We ran r²SCAN on rock-salt barium monosulfide [Fm3̄m] (-1% biaxial strain in the (001) plane) and found that its hole mass (harmonic mean over directions) is 0.617 m_e, its energy relative to the unstrained cell is 2.565 meV/atom and its mean in-plane stress, positive in tension is -1.168 GPa.